Calculated properties

Task: estimate the RPBE//rev-vdW-DF2 result for the (110) surface of Mo3Al (space group Pm-3n) (outer planes as cut: Al2/Mo2/Mo2/Mo2 at depths of 0.0/0.9/1.8/2.6 Å) (remark: not checked against measurements).
Answer: work function φ 4.11 eV

Task: estimate the HISS + transition-state theory with a kT/h prefactor result for an Ga3≡N• dangling bond near the Si$_3$N$_4$/polar GaN interfaces (1.0 Å into the GaN from interface 2, the N face, (000-1), of GaN against Si3N4, total charge 0, reaction: among the atoms of N• + H2, a step that breaks N-Si and forms N-H and Si-N) (remark: one path at one site in one model; a more direct path may be much lower; the dangling bond's spin starts on another atom; not checked against measurements).
Answer: order of magnitude, log10(k/s⁻¹), of the forward rate with zero-point vibrational energy correction at 125 °C -0.7 and order of magnitude, log10(k/s⁻¹), of the forward rate with zero-point vibrational energy correction at 400 °C 5.1

Q: What does DFT (r2SCAN) give for a Ga atom (bonded to 4 O; 3.15 Å from the defect) at an O vacancy holding one H (charge -1; as H on metal; the missing O was bonded to 1 In and 2 Zn; nearest metals Zn at 1.9 Å, In at 2.4 Å, Zn at 2.8 Å, Ga at 3.2 Å and Ga at 3.4 Å) in reduced-density amorphous InGaZnO$_4$ (ρ = 5.24 g cm⁻³) (remark: such values missed their lab check; a learned potential made the glass; metals trap two of the electrons, and in HSE06 such forms are almost never as stable as charge +1; the sign means little, as η is near 1)?
A: The ⁷¹Ga quadrupole coupling constant (C_Q) is -12.7 MHz and the quadrupolar asymmetry is 0.94.

Task: estimate the PBE0-D3(BJ)//ωB97X-D3(BJ) result for the gas-phase dissociative ionization e⁻ + i-C3F7OCH3 → i-C3F7 + OCH3⁺ (rearranged) + 2 e⁻ (parent molecule: heptafluoroisopropyl methyl ether).
Answer: thermodynamic threshold (T = 0 K) 10.99 eV

Q: What does r2SCAN-D4/SMD//B3LYP-D4 with 12 explicit outer waters give for the dissociation of [MoO(OH)$_2$(H$_2$O)$_3$]⁺ into [MoO(OH)$_3$(H$_2$O)], H$_2$O and H⁺ in water (remark: the same calculation in ωB97M-V/SMD missed its lab check; the method's mean absolute error on like measurements is 2.6 log units)?
A: The −log₁₀ K$_a$ (T = 25 °C) is 1.0.

Task: estimate the PBEsol on r2SCAN geometries result for a Ru atom occupying a Nb lattice site (Ru$_{\mathrm{Nb}}$) in Nb$_4$N$_3$ (space group I4/mmm) (most favorable crystallographically distinct site) (remark: not checked against measurements).
Answer: solution energy of Ru relative to bulk Ru and bulk Nb 2.33 eV

Task: estimate the scalar-relativistic r2SCAN result for an isolated pair of neutral Li and I atoms (lowest electronic state found, the interaction energy over the bare nuclei's repulsion) (remark: not checked against measurements).
Answer: ratio of the interatomic potential to the unscreened nuclear Coulomb repulsion at 0.35 Å 0.142, ratio of the interatomic potential to the unscreened nuclear Coulomb repulsion at 0.4 Å 0.117, ratio of the interatomic potential to the unscreened nuclear Coulomb repulsion at 0.45 Å 0.0987, ratio of the interatomic potential to the unscreened nuclear Coulomb repulsion at 0.5 Å 0.0838, ratio of the interatomic potential to the unscreened nuclear Coulomb repulsion at 0.6 Å 0.0603 and ratio of the interatomic potential to the unscreened nuclear Coulomb repulsion at 0.7 Å 0.0430

Q: What does hybrid DFT (HSE06) give for interstitial Ge in zinc-blende SiGe (space group F-43m) (an ordered alloy, charge +1, spin 1/2, about Cs symmetry, nucleus: Ge with 3 Si at 2.39 to 2.42 Å and 1 Ge at 2.48 Å, 3.19 Å from the atom with the most spin) (remark: this charge is never the stable one)?
A: The net spin within the atom's Voronoi cell is 0.029 electrons, the integrated s spin density inside the atomic PAW sphere is 0.005 electrons, the spin-up minus spin-down p occupation in the atom's PAW sphere is 0.009 electrons and the integrated d spin density inside the atomic PAW sphere is 0.002 electrons.

Task: estimate the ωB97M-V with measured sublimation enthalpies and rev-vdW-DF2's formation energy of the solid result for the reaction TaI5(g) + 2 SiCl4(g) + 13/2 H2(g) → TaSi2(s) + 8 HCl(g) + 5 HI(g) (remark: this method missed its lab check).
Answer: ΔH(298 K) of reaction 6.99 eV

Q: What does DFT (r2SCAN) give for a Zn atom (bonded to 4 O; to 5 O without the defect; 2.66 Å from the defect) at an O vacancy holding one H (charge -1; as H on metal; the missing O was bonded to 2 In and 2 Zn; nearest metals In at 1.3 Å, In at 1.7 Å, In at 2.8 Å, Zn at 3.8 Å and Ga at 3.8 Å) in amorphous multicomponent oxide with In, Ga and Zn cations in a mole ratio of 3:1:2 (remark: not checked against measurements; a learned potential made the glass; metals trap two of the electrons, and in HSE06 such forms are almost never as stable as charge +1; without the cell's charged background, about 0.2 eV higher per unit of positive charge; with the core hole its sign may differ)?
A: The initial-state ΔBE(Zn 1s) vs. the Zn mean in the defect-free film is 0.30 eV and the defect-induced initial-state shift in the Zn 1s binding energy of the same atom is 0.27 eV.

Q: What does RPBE//r2SCAN+rVV10 give for the reaction Si2H6(g) → Si2H5* + H* (dissociative adsorption) at neighbouring atoms of two dimers in one row (bare Si and bare Si) on clean Si(001)-2×1 (2.36 nm² cell) (remark: r2SCAN+rVV10 missed its lab check on barriers)?
A: The activation energy from the adsorbed state is 0.11 eV, the transition state energy with respect to the isolated reactants is 0.25 eV, the reverse barrier is 1.64 eV and the overall barrier height, largest energy difference between any state and a later, higher one is 0.25 eV.

Q: What does DFT (r2SCAN) give for the (111) twin in C54-type TiSi$_2$ (axes labelled so that a < b < c) (remark: not checked against measurements)?
A: The grain boundary energy (γ$_{gb}$) is 0.913 J m⁻² and the ΔV/A is 0.11 angstrom.

Task: estimate the r2SCAN ΔSCF on r2SCAN+rVV10 geometries result for a C atom (bonded to 3 H and Ga; one of 2 alike) of intact adsorbed GaMe3 on clean (010) face of orthorhombic NiSi (Pnma, shortest axis b) (surface coverage 0.89 nm⁻²) (remark: not checked against measurements; the thin slab distorts; the surface is metastable, as it has a lower form; at best metastable, as a reacted form is lower).
Answer: ΔBE(C 1s) vs. C bonded to 3 H and Ga in GaMe3(g) (adsorbate-free surface work function added) -1.72 eV, initial-state part of the C 1s shift (relative to C bonded to 3 H and Ga in gaseous GaMe3, after adding the adsorbate-free surface's work function) 0.40 eV and final-state (screening) part of the C 1s shift (relative to C bonded to 3 H and Ga in gaseous GaMe3, after adding the adsorbate-free surface's work function) -2.12 eV

Q: What does rev-vdW-DF2 give for the reaction Nb(N(CH3)2)2* → Nb(CH3NCH2)(N(CH3)2)* + H* on Si-terminated NbSi2(10-12)?
A: The TS C···H distance (bond cleavage) is 1.49 angstrom, the TS imaginary mode frequency with a frozen slab (absolute value) is 1000 1/cm, the net Bader charge of the adsorbate at the transition state is -0.19 e and the ZPE(TS) − ZPE(reactant state) is -0.21 eV.

Q: What does r2SCAN with half a core hole give for an O atom (neighbours Ga at 1.82 Å (which has 4 O), Zn at 1.97 Å (4 O), In at 2.09 Å (5 O)) in amorphous multicomponent oxide with In, Ga and Zn cations in a mole ratio of 1:3:2 (defect-free, melt-quenched sample 2, broadened by 1 eV, energy scale aligned to the experimental peak of ZnO) (remark: such values missed their lab check; a learned potential made the glass)?
A: The oxygen K-edge photoabsorption onset (defined by σ reaching 0.25 Mb) is 531.99 eV, the O K-edge XAS centroid (528–548 eV) is 539.04 eV, the E$_{peak}$ (O K-edge XAS, peak 1 of 3) is 536.2 eV, the O K-edge absorption peak energy (2nd of 3 peaks) is 538.8 eV and the O K-edge absorption peak energy (3rd of 3 peaks) is 545.5 eV.

Task: estimate the transition-state theory on PBEsol result for Rh adatom on Ir(2 ML)/Rh(111), pseudomorphic (remark: not checked against measurements; the added element's arrangement is assumed).
Answer: surface-diffusion hop rate per path, lowest-barrier direction, 25 °C 5.2e+08 s⁻¹, surface-diffusion hop rate per path, lowest-barrier direction, 100 °C 2.8e+09 s⁻¹, surface-diffusion hop rate per path, lowest-barrier direction, 250 °C 1.9e+10 s⁻¹ and surface-diffusion hop rate per path, lowest-barrier direction, 400 °C 5.5e+10 s⁻¹

Q: What does optB88-vdW//r2SCAN+rVV10 give for the reaction Hf(NEtMe)4 → Hf(NEtMe)3* + NEtMe* (Hf(NEtMe)4 = tetrakis(ethylmethylamido)hafnium) on bare Pt(111) (1.07 nm² cell) (remark: r2SCAN+rVV10 missed its lab check on barriers; crowded by its periodic images; its electronic state is in doubt; the saddle may be that of another motion)?
A: The activation barrier from the adsorbed state is 0.65 eV and the TS energy relative to separated reactants is -3.00 eV.

Q: What does RPBE//rev-vdW-DF2 give for the reaction CH3C(O)CHO* → CH3C(O)CO* + H* on Cu(111)?
A: The E$_{TS}$ relative to the gas-phase reactant is 1.11 eV.

Q: What does r2SCAN + transition-state theory with r2SCAN vibrations give for Al_Cu–V_Cu defect complex in copper dialuminide (space group I4/mcm) (remark: this method missed its lab check on diffusion in compounds)?
A: The log10 D$_{defect}$ (cm²/s) at 300 °C, in-plane (⊥ c) is -15.3.

Q: What does PBEsol ΔSCF on r2SCAN geometries give for a Si atom (bonded to 4 O at 1.60 to 1.68 Å; 3.1 Å into the amorphous SiO2 from the electrode's outer plane) in a stack of a-HfO$_2$/a-SiO$_2$ between TiN(001) electrodes with 1.7 extra O atoms per nm² (remark: atoms' shifts narrowly missed their lab check; one small model of the interface; the shift's zero is unsure by a few tenths of an eV; the frozen core made Si's shifts 12% too large in test molecules)?
A: The Si 2p core-electron binding energy shift (ΔCEBE), zeroed at the mean for amorphous SiO$_2$ lying 3 to 5.5 Å from the metal is -0.07 eV, the Si 2p ΔBE (initial state only, vs. the a-SiO$_2$ average taken 3–5.5 Å from the metal) is 0.06 eV and the electronic relaxation contribution to the Si 2p BE shift vs. the average over silicon atoms 3 to 5.5 Å from the metal in amorphous SiO$_2$ is -0.13 eV.

Q: What does DD-PBE0 on r2SCAN geometries give for an extra Ba atom in organosilicate glass (SiCOH) with CH$_2$ as a quarter of its bridges (mean of per-cell minimum-energy sites) (remark: not checked against measurements; the glass is a bond-switching model)?
A: The trap level E$_t$ − E$_v$ (2+/0) is 5.35 eV.

Q: What does rev-vdW-DF2//r2SCAN+rVV10 give for the etch step *Hf + *OH + HBr(g) → *Hf-Br + H2O(g) (HBr turning OH into H2O; once the site has reacted with 1 HBr) on uncovered monoclinic HfO$_2$ (001) (surface unit cell of 1.06 nm²) (remark: not checked against measurements; a higher saddle may lie on the way; a lower path may exist; the reference surface relaxed to a lower form; the saddle covers only a later part of the step; the surface is metastable, as it has a lower form)?
A: The activation energy from the adsorbed state is 0.38 eV, the TS energy relative to separated reactants is -0.17 eV and the max_(i<j) (E$_j$ − E$_i$) along the reaction path, including desorption is 0.44 eV.

Task: estimate the LDA on r2SCAN+rVV10 geometries result for a vacancy of Ba at the 180° domain wall on (100) in tetragonal BaTiO3 (with a and b clamped to SrTiO3, charge -2, defect at (0, 0, 0) of the non-polar parent's cell, one defect per 65 Å² of wall, wall moving held flat) (remark: not checked against measurements; uncorrected for its images' field, which can attract the wall; may not be converged with the cell's length).
Answer: E$_a$ for the wall step through the defect, easier direction 0.418 eV, E$_a$ for the wall step through the defect, harder direction 0.439 eV, ΔE$_{barrier}$ for the DW to pass the defect, overall, easier direction 0.439 eV and maximum cumulative energy rise as the domain wall passes the defect, harder direction 0.439 eV

Task: estimate the LAK on r2SCAN geometries result for an O atom (bonded to 3 In and 1 Zn; 3.03 Å from the defect) at an O vacancy holding one H (charge -1; as H on metal; the missing O was bonded to 2 In and 2 Ga; nearest metals In at 1.5 Å, Zn at 1.7 Å, In at 2.3 Å, Ga at 2.8 Å and Ga at 3.7 Å) in amorphous multicomponent oxide with In, Ga and Zn cations in a mole ratio of 4:2:3 (remark: such values missed their lab check; a learned potential made the glass; metals trap two of the electrons, and in HSE06 such forms are almost never as stable as charge +1; the sign means little, as η is near 1).
Answer: ¹⁷O NMR quadrupolar coupling parameter C_Q 1.64 MHz